Calculated properties

compound & symmetry & functional & remark & result \\
\hline
orthorhombic Nd$_{3}$TaO$_{7}$ & #20 & r2SCAN & signs depend on the cell's orientation & second-harmonic generation coefficient d14 -0.16 pm/V \\
monoclinic Ag$_{2}$Al$_{2}$TeSe$_{3}$ & #5 & r2SCAN & signs depend on the cell's orientation & second-harmonic generation coefficient d23 -16.8 pm/V; second-harmonic generation coefficient d14 -11.7 pm/V; second-harmonic generation coefficient d22 -7.09 pm/V; second-harmonic generation coefficient d16 6.92 pm/V \\
orthorhombic Mg$_{3}$MoN$_{4}$ & #31 & r2SCAN & signs depend on the cell's orientation & second-harmonic generation coefficient d31 4.84 pm/V; second-harmonic generation coefficient d32 4.49 pm/V; second-harmonic generation coefficient d33 -2.76 pm/V \\
Ag2GeS4Zn & #31 & r2SCAN & signs depend on the cell's orientation & second-harmonic generation coefficient d33 28.6 pm/V; second-harmonic generation coefficient d32 -11.3 pm/V; second-harmonic generation coefficient d31 -0.73 pm/V \\
orthorhombic barium magnesium fluoride (BaMgF$_{4}$) & #36 & r2SCAN & signs depend on the cell's orientation & second-harmonic generation coefficient d31 -0.06 pm/V; second-harmonic generation coefficient d32 0.01 pm/V; second-harmonic generation coefficient d33 0.01 pm/V \\
trigonal AlGeP & #156 & r2SCAN & signs depend on the cell's orientation & second-harmonic generation coefficient d33 -43.8 pm/V; second-harmonic generation coefficient d31 9.60 pm/V; second-harmonic generation coefficient d22 5.57 pm/V \\
monoclinic K$_{3}$VO$_{2}$(SO$_{4}$)$_{2}$ & #4 & r2SCAN & signs depend on the cell's orientation & second-harmonic generation coefficient d22 2.44 pm/V; second-harmonic generation coefficient d16 0.50 pm/V; second-harmonic generation coefficient d14 0.41 pm/V; second-harmonic generation coefficient d23 -0.06 pm/V \\
trigonal BaZnSnF$_{6}$ & #143 & r2SCAN & signs depend on the cell's orientation & second-harmonic generation coefficient d33 -0.74 pm/V; second-harmonic generation coefficient d31 0.19 pm/V; second-harmonic generation coefficient d11 -0.12 pm/V; second-harmonic generation coefficient d22 0.11 pm/V \\
tetragonal Ca$_{4}$SbAsO & #107 & r2SCAN & signs depend on the cell's orientation & second-harmonic generation coefficient d33 4.19 pm/V; second-harmonic generation coefficient d31 -2.64 pm/V \\
rhombohedral Y$_{2}$MgSnO$_{6}$ & #146 & r2SCAN & signs depend on the cell's orientation & second-harmonic generation coefficient d31 -0.96 pm/V; second-harmonic generation coefficient d11 0.96 pm/V; second-harmonic generation coefficient d33 0.74 pm/V; second-harmonic generation coefficient d22 -0.07 pm/V \\
tetragonal C$_{4}$H$_{6}$FN$_{3}$Zn & #122 & r2SCAN & signs depend on the cell's orientation & second-harmonic generation coefficient d14 -0.08 pm/V \\
hexagonal potassium hexafluorotitanate (K$_{2}$TiF$_{6}$) & #186 & r2SCAN & signs depend on the cell's orientation & second-harmonic generation coefficient d31 0.08 pm/V; second-harmonic generation coefficient d33 0.00 pm/V \\